DFT results

DFT-PBEsol run on ordered Mg0.5Hg0.5S (No. 115), +1% biaxial strain in the (001) plane finished: stiffness matrix element C13 = 50.21 GPa, stiffness matrix element C33 = 60.25 GPa, stiffness matrix element C44 = 24.24 GPa, strain energy = 0.669 meV/atom, avg. in-plane stress (+ = tension) = 0.448 GPa, Voigt-Reuss-Hill Poisson ratio ν_VRH = 0.366